Calculated properties

PBEsol predicts that the (110) surface plane of Fe$_2$IrAl$_3$ intermetallic [#123] (film thickness 8.2 Å) has a total magnetic moment per atom of 0.46 μ_B/atom.
HSE03 gives the (100) surface plane of Ba$_2$AgSbO$_6$ [#87] (film thickness 11.2 Å) (remark: doubtful: it includes the strain energy of another functional's geometry) a specific surface energy of 0.92 J m⁻².
HSEsol gives the (100) surface plane of Hf$_6$MoAl intermetallic [#139] (film thickness 11.3 Å) (remark: doubtful: it includes the strain energy of another functional's geometry) a specific surface energy of 1.97 J m⁻².
LDA predicts that the (0001) surface plane of hexagonal LaBr$_3$ [#176] (film thickness 20.0 Å) has an ionization potential of 6.73 eV.